Computed values

C₉H₁₆ClCuNO₈ (space group P1̄, #2) / r²SCAN+rVV10 shifted to the HSE06 gap / optical absorption edge at 1 μm⁻¹ (direct transitions only) 4.28 eV / calculated E_onset − Eg 0.03 eV / optical absorption edge at 10 μm⁻¹ (direct transitions only) 6.14 eV / α_direct at λ = 589 nm 0.00 per μm / ideal PCE at 0.5 μm absorber thickness (direct transitions only) 0.0 %